Computed values

GGA-PBEsol run on CaAg8Zn4 (I4/mmm), neutral point defect Vac_Ca, Ca-rich regime finished: formation energy = 3.1 eV
r²SCAN run on ullmannite-type BiIrS, neutral point defect Vac_S, S-rich regime finished: formation energy = 3.3 eV
r²SCAN run on In2BiP (I-42d), neutral point defect Vac_In, In-rich regime finished: formation energy = 2.7 eV
r²SCAN run on NaCaRuGe2 (C2/m), neutral Ru vacancy, Ru-rich finished: formation energy = 1.2 eV
r²SCAN run on CaCu2O2 (I41/amd), neutral point defect Vac_O, O-rich regime finished: formation energy = 4.0 eV
r2SCAN+rVV10 run on RbAuI3 (C2/m), neutral point defect Vac_I, I-rich regime finished: formation energy = 1.1 eV
r2SCANh run on ordered Rb1.5Na0.5RuO4 (P-3m1), neutral point defect Vac_O, O-rich regime finished: formation energy = 1.9 eV
r2SCAN+D4 run on orthorhombic Bi2Se3 (Pnma), neutral Se vacancy, Se-rich finished: formation energy = 1.8 eV
r²SCAN run on PtSnSb (P2/m), neutral Sb vacancy, Sb-rich finished: formation energy = 2.8 eV
r2SCAN+rVV10 run on KSbTe2 (R-3m), neutral point defect Vac_Sb, Sb-rich regime finished: formation energy = 2.5 eV
r²SCAN run on YIrO4 (P21/c), neutral point defect Vac_O, O-rich regime finished: formation energy = 2.8 eV
r2SCAN+rVV10 run on PdGeTe4 (P2/m), neutral point defect Vac_Ge, Ge-rich regime finished: formation energy = 0.8 eV
r2SCAN+rVV10 run on HgBeSe2 (P-4m2), neutral point defect Vac_Hg, Hg-rich regime finished: formation energy = 1.4 eV
r²SCAN run on Fe2MnSi (Fm-3m), neutral point defect Vac_Fe, Fe-rich regime finished: formation energy = 0.8 eV
GGA-PBEsol run on rhombohedral LaNiO3, neutral point defect Vac_O, O-rich regime finished: formation energy = 2.2 eV
r²SCAN run on Zr3Ru4Ga (P4/mmm), neutral point defect Vac_Ru, Ru-rich regime finished: formation energy = 1.6 eV
r²SCAN run on Sr3CrN3 (P63/m), neutral N vacancy, N-rich finished: formation energy = 3.1 eV
r2SCAN+rVV10 run on Ca2In2S5 (P-3m1), neutral point defect Vac_S, S-rich regime finished: formation energy = 1.9 eV
r²SCAN run on Cu2CdSnTe3Se (Cm), neutral Se vacancy, Se-rich finished: formation energy = 2.0 eV
r²SCAN run on LiBiGe3Te5 (R3m), neutral point defect Vac_Te, Te-rich regime finished: formation energy = 1.6 eV
r²SCAN run on AgAlGeSe4 (I-4), neutral point defect Vac_Ag, Ag-rich regime finished: formation energy = 1.2 eV
GGA-PBEsol run on Ti7VN8 (Fm-3m), neutral point defect Va_N, N-rich regime finished: formation energy = 2.5 eV
r²SCAN run on ErTi4N6 (Cmcm), neutral point defect Vac_N, N-rich regime finished: formation energy = 2.8 eV
r²SCAN run on wurtz-stannite AgCd2GaS4, neutral point defect Vac_Ag, Ag-rich regime finished: formation energy = 1.4 eV